Calculated properties

| Compound | System | Functional | Volume per cation site (TS) [Å^3] | Computed bandgap energy (at the transition state) [eV] |
|---|---|---|---|---|
| polar Pca2₁ Hf₀.₅Zr₀.₅O₂ containing Sc on 12.5% of cation sites together with compensating O-site vacancies on 3.12% of O sites | (001) film at +2% biaxial strain, one quasi-random Hf14Zr14Sc4O62 cell, uniform polarization reversal with the polar and spacer layers swapping roles | r²SCAN+rVV10 | 34.50 | 3.9 |